Calculated properties

compound & space group & functional & remark & result \\
\hline
Zr$_2$HfSiO$_8$ & No. 82 & N12 & - & relative permittivity ε$_r$ (electronic contribution, averaged over directions) 4.701; zero-frequency electronic refractive index (directional average) 2.168; birefringence (n$_e$ − n$_o$) -0.070 \\
Ca$_2$Al$_2$SiGeO$_8$F$_2$ & No. 5 & PBEsol & - & relative permittivity ε$_r$ (electronic contribution, averaged over directions) 3.070; zero-frequency electronic refractive index (directional average) 1.752 \\
SrNb$_2$O$_6$ (strontium metaniobate) & No. 12 & PBEsol & - & relative permittivity ε$_r$ (electronic contribution, averaged over directions) 4.173; zero-frequency electronic refractive index (directional average) 2.043 \\
Ca$_3$GeN$_3$ & No. 148 & PBEsol & doubtful & relative permittivity ε$_r$ (electronic contribution, averaged over directions) 6.675; zero-frequency electronic refractive index (directional average) 2.584 \\